Calculated properties

intermetallic Co₅Ni (Cmmm, orthorhombic), [100] axis strained uniaxially by +0.8%; r²SCAN+rVV10; D(E) averaged from about 0.2 eV below to about 0.2 eV above EF: 0.878 states/eV per atom; spin polarisation near the Fermi level: -70.19 %; maximum local spin moment: 1.956 μB; strain energy per atom: 0.251 meV atom⁻¹; uniaxial normal stress (compression negative): 0.906 GPa
intermetallic WIr (Cmmm, orthorhombic); DFT-r2SCAN; D(E) averaged from about 0.2 eV below to about 0.2 eV above EF: 0.689 states/eV per atom; average Fermi velocity: 4.198 10⁵ m/s
Ta2NbMo6 (C2/m); LDA (VWN); D(E) averaged from about 0.2 eV below to about 0.2 eV above EF: 0.499 states/eV per atom
intermetallic CrCo₃ (Pm-3m, cubic); DFT-PBEsol; D(E) averaged from about 0.2 eV below to about 0.2 eV above EF: 1.457 states/eV per atom; average Fermi velocity: 2.060 10⁵ m/s; VRH shear modulus G: 173.3 GPa; VRH Young's modulus: 434.5 GPa; elastic constant C11: 459.2 GPa; elastic constant C12: 211.6 GPa
ordered Sb₂S₀.₅Se₂.₅ (C2/m, monoclinic), under biaxial strain of -3.6% in the (001) plane; DFT-PBEsol; D(E) averaged from about 0.2 eV below to about 0.2 eV above EF: 0.262 states/eV per atom; strain energy per atom: 15.85 meV atom⁻¹; mean in-plane stress (negative in compression): -2.312 GPa
intermetallic VNb₃Mo₃Al (R3, rhombohedral); OFR2; D(E) averaged from about 0.2 eV below to about 0.2 eV above EF: 0.700 states/eV per atom
LaEuNi2O6 (P4/mmm); DFT-PBEsol (remark: doubtful: the average over energy may be far from the value at the Fermi level itself, and can even change the other way); D(E) averaged from about 0.2 eV below to about 0.2 eV above EF: 0.962 states/eV per atom
Mg7Sn (Fm-3m), +2% biaxial strain in the (001) plane; HSEsol; D(E) averaged from about 0.2 eV below to about 0.2 eV above EF: 0.308 states/eV per atom